DFT results

crystal; symmetry; functional; formation energy from the elements [eV per atom]; experiment
Mg₃SbCl₃; Pm3̄m, #221; r²SCAN+rVV10; -1.48; -
NaBe₄P₃ (sodium beryllium phosphide); Amm2, #38; r²SCAN+rVV10; -0.42; -
KGaSnO₄ (potassium gallium tin oxide); C2/m, #12; r2SCAN; -1.95; -
Sc2O2S; P63/mmc; r2SCAN; -3.34; formation enthalpy -1828 kJ/mol, or -3.789 eV/atom (hexagonal, 298 K)